Task: estimate the r2SCAN result for Ni₁₂AlSi₃ in P4/mmm, tetragonal.
Answer: mean atomic volume 10.5 Å^3/atom

Q: What does PET-OMat-S (machine-learned potential) give for TiNbGaC in P6̄m2, hexagonal?
A: The mean atomic volume is 14.3 Å^3/atom.

Task: estimate the PBEsol result for In₈Al₂P₈BiSb in Pm, monoclinic (+2% biaxial strain in the (010) plane).
Answer: mean atomic volume 27.1 Å^3/atom

Task: estimate the EAM (force field) result for PdAu in Pm3̄m, cubic.
Answer: mean atomic volume 16.1 Å^3/atom

Q: What does PBEsol give for ordered Hf₀.₂₅Zr₀.₂₅Ti₀.₅Si₂ in Pm, monoclinic (-0.8% biaxial strain in the (100) plane)?
A: The mean atomic volume is 14.9 Å^3/atom.

Q: What does r2SCAN give for CuAl6 in C2/m?
A: The mean atomic volume is 15.2 Å^3/atom.

Task: estimate the PBEsol result for Pd₃Au₂Ga₂ in C2/m, monoclinic (-3% uniaxial strain along [001]) (remark: doubtful: the cells may differ in a second way, such as a distortion that only some of them made, so their differences needn't come from the stated change).
Answer: mean atomic volume 15.6 Å^3/atom

Task: estimate the MACE-MPA-0 (machine-learned potential) result for Rb₂KAs in P6₃/mmc, hexagonal (+1% biaxial strain in the (0001) plane).
Answer: mean atomic volume 42.0 Å^3/atom

Task: estimate the vdW-DF3-opt1 result for carbonyl sulfide (COS) in R3m, rhombohedral.
Answer: mean atomic volume 19.5 Å^3/atom

Task: estimate the PET-OMat-S+D3(BJ) (machine-learned potential) result for He in P63/mmc (at 1.5 GPa).
Answer: mean atomic volume 9.5 Å^3/atom

Q: What does r2SCAN give for Si2CGe in Pmc21 (-1% biaxial strain in the (100) plane)?
A: The mean atomic volume is 14.8 Å^3/atom.

Task: estimate the PET-OMAD-S (machine-learned potential) result for Y3Pd2Hg4 in C2/m.
Answer: mean atomic volume 21.6 Å^3/atom